Computed values

r2SCAN on HSE06 geometries run on m-ZrO2, defect pair of an interstitial F atom and Cl incorporated on the O sublattice, charge -1, spin 1/2, on the O site with 3 Zr at a mean 2.09 Å, about C1 symmetry, nucleus: Zr with 7 O at 2.06 to 2.28 Å, 3.16 Å from the atom with the most spin (remark: not checked against measurements) finished: ⁹¹Zr nuclear quadrupole coupling constant (NQCC) = -10.1 MHz